{"formula": "Si7 Sn1", "sg": "Amm2", "case": "neutral point defect Si_Sn, 32-atom cell, Sn-rich", "xc": "PBEsol", "formation energy [eV]": -0.73}
{"formula": "fluorite-type CoSi2", "case": "neutral point defect v_Co, 24-atom cell, Co-rich", "xc": "WC", "remark": "doubtful: it includes the strain energy of another functional's geometry", "formation energy [eV]": 2.70}
{"formula": "S8 Sn3 Ti1", "sg": "R-3m", "case": "neutral point defect v_Sn, 24-atom cell, from the pure elements", "xc": "MACE-MPA-0 (machine-learned potential)", "formation energy [eV]": 2.38}
{"formula": "Al4 Ta1 Ti1", "sg": "Amm2", "case": "neutral point defect v_Al (site 2 of 4), 36-atom cell, from the pure elements", "xc": "PBE", "formation energy [eV]": 1.59}